DFT results

adsorbate-free Ru(0001), surface Ru atom (bonded to H and 9 Ru; level with the adsorbate-free surface's top heavy atom) beside intact adsorbed Mo(NtBu)2(NMe2)2, adsorbate coverage of 0.63 per nm²
functional: r²SCAN+rVV10
remark: partly dissociated, with a bond stretched by over 18%
bond length Ru-H: 2.05 Å
shortest bond length Ru-Ru: 2.57 Å
longest bond length Ru-Ru: 2.75 Å